Computed values

crystal	system	functional	remark	result
amorphous HfO2 with 6.7×10¹⁴ OH/cm²	HfCl4 adsorbed on a full inhibitor layer of HCOOH (bound by HCOOH + OH* → CHO2* + H2O; 6.7 per nm²), 1.19 nm² supercell, gas pressure 10 Pa	transition-state theory on ωB97M-V//r2SCAN+rVV10	not checked against measurements; one patch of a glass that a learned potential made; with estimated vibrations	log10 of the equilibrium fractional coverage by the intact molecule at 250 °C, ignoring reactions -2.5
clean TiN(100)	(cyclopentadienyl)indium adsorbed on a full inhibitor layer of butanethiol (bound by BuSH → C4H9S* + ½ H2; 5.6 per nm²), less one molecule per cell,, 1.78 nm² supercell, gas pressure 10 Pa	transition-state theory on r2SCAN+rVV10	not checked against measurements; its electronic state is in doubt; the reference layer relaxed to a lower form; with estimated vibrations	log10 of the equilibrium fractional coverage by the intact molecule at 250 °C, ignoring reactions -9.3
bare Ru(0001) surface	(cyclopentadienyl)tris(dimethylamido)hafnium adsorbed on a full inhibitor layer of 1-octanethiol (bound by OctSH → C8H17S* + ½ H2; 5.7 per nm²), less one molecule per cell,, 1.57 nm² supercell, gas pressure 10 Pa	transition-state theory on optB88-vdW//r2SCAN+rVV10	not checked against measurements; the reference layer relaxed to a lower form; with estimated vibrations	log10 of the equilibrium fractional coverage by the intact molecule at 250 °C, ignoring reactions -8.3
bare W(110) surface	H2 adsorbed on a full inhibitor layer of HCOOH (bound by HCOOH → CHO2* + ½ H2; 7.4 per nm²), 1.48 nm² supercell, gas pressure 10 Pa	transition-state theory on r2SCAN+rVV10	this method missed its lab check on layers' densities and losses	log10 of the equilibrium fractional coverage by the intact molecule at 250 °C, ignoring reactions -8.0
amorphous SiO2 with 4.1×10¹⁴ OH/cm²	bis(ethylcyclopentadienyl)ruthenium adsorbed on a full inhibitor layer of benzoic acid (bound by PhCOOH + OH* → C7H5O2* + H2O; 3.4 per nm²), less one molecule per cell,, 1.45 nm² supercell, gas pressure 10 Pa	transition-state theory on rev-vdW-DF2//r2SCAN+rVV10	not checked against measurements; one patch of a glass that a learned potential made; the slab has a lower form; with estimated vibrations	log10 of the equilibrium fractional coverage by the intact molecule at 250 °C, ignoring reactions -4.3
bare Cu(111)	HfI4 adsorbed on a full inhibitor layer of butylphosphonic acid (bound by BuPO3H2 → PC4H10O3* + ½ H2; 5.4 per nm²), less one molecule per cell,, 1.48 nm² cell, gas at 10 Pa	transition-state theory on optB88-vdW//r2SCAN+rVV10	not checked against measurements; the reference layer relaxed to a lower form; with estimated vibrations	log10 of the equilibrium fractional coverage by the intact molecule at 250 °C, ignoring reactions -9.8
wurtzite CoO(0001) with 5.7 bridging OH per nm² (a model of native cobalt oxide)	MoO2Cl2 adsorbed on a full inhibitor layer of butylphosphonic acid (bound by BuPO3H2 → PC4H10O3* + H*; 2.8 per nm²), less one molecule per cell,, 1.40 nm² supercell, gas pressure 10 Pa	transition-state theory on r2SCAN+rVV10	not checked against measurements; with estimated vibrations	log10 of the equilibrium fractional coverage by the intact molecule at 400 °C, ignoring reactions 0.0